When CuAlSn₂O₆ (copper aluminum tin oxide) (space group R3, no. 146) is calculated with HSE06, the lowest optical phonon frequency at Γ (imaginary shown as negative) is 96.67 cm⁻¹.
When Nb2Ta2CN3 (space group P3m1) is calculated with r²SCAN+SOC, the ΔEf is -0.98 eV atom⁻¹.
When BF₂ (space group P2₁/c, no. 14) (at a pressure of 1 GPa) is calculated with r²SCAN+D3(BJ), the lowest optical phonon frequency at Γ (imaginary shown as negative) is 44.65 cm⁻¹.
We ran vdW-DF-cx on Sr₂SI₂ (space group R-3m, no. 166) and found that its bulk elastic modulus is 19 GPa.
When the Nb-Mo-Pt-Al compound NbMoPtAl₅ (space group Pmm2, no. 25) is calculated with PBEsol, the θD from elastic constants is 475.3 K.
When Ag2Rh5 (space group I4/mmm) (+1% uniaxial strain along [001]) is calculated with PET-OMat-S (machine-learned potential), the lowest optical phonon frequency at Γ (imaginary shown as negative) is 61.37 cm⁻¹.
When Mg5TaO6 (space group C2/m) is calculated with PBEsol (remark: doubtful: a missing or small moment may come from starting with too little spin, or none), the V/N is 9.8 A^3/atom.
We ran PBEsol on Lu₄N₂TeSSe (space group Cm, no. 8) (remark: doubtful) and found that its static dielectric constant ε0 is 17.0.
When Ni2CuAl3 (space group P-3m1) is calculated with MACE-MPA-0 (machine-learned potential), the bulk elastic modulus is 158 GPa.
We ran r2SCAN on the Ti-Mo-Al compound Ti₃MoAl₂ (space group P-3m1, no. 164) and found that its V/N is 15.9 A^3/atom.
We ran HSE06+D3 on TiAs2S6 (space group R3) (+0.75% biaxial strain in the (0001) plane) and found that its strain along the (0001) plane normal is -0.043 %.
We ran PBEsol on Ga2Al2PAs3 (space group Fmm2) (+1.5% biaxial strain in the (001) plane, other dimensions held) (remark: doubtful) and found that its static dielectric constant ε0 is 13.5.
We ran r2SCAN on ScGe₂ (scandium germanide) (space group Cmcm, no. 63) (+3.6% strain applied along the [001] axis) and found that its maximum first-shell Ge–neighbour separation r_max is 3.046 angstrom and its avg. transverse strain εT is -0.905 %.
When Sr₂CN₂ClBr (space group Cm, no. 8) is calculated with PBEsol (remark: doubtful), the reciprocal of the direction-averaged inverse hole effective mass is 1.684 m₀.
We ran LDA on MgCdS₂ (magnesium cadmium sulfide) (space group R3m, no. 160) and found that its V/N is 23.2 A^3/atom.
When BaYCuS₃ (barium yttrium copper sulfide) (space group Cmcm, no. 63) is calculated with MACE-MPA-0 (machine-learned potential), the V/N is 23.4 A^3/atom.